Q: What does PBEsol give for Cd4STe3 [Amm2]?
A: The computed direct band gap is 0.207 eV.

Task: estimate the PBEsol result for Li3SbS4 [I-42m].
Answer: computed direct band gap 2.153 eV

Q: What does PBEsol give for Cs2YbCl4 [I4/mmm] (at 4.5 GPa)?
A: The computed direct band gap is 0.637 eV.

Task: estimate the HSE06 result for HgSn2Se2Te [P3m1] (on the lattice of PbSn2Se2Te) (remark: doubtful: a control may not isolate what it is meant to, or may not be quite as described).
Answer: computed direct band gap 1.113 eV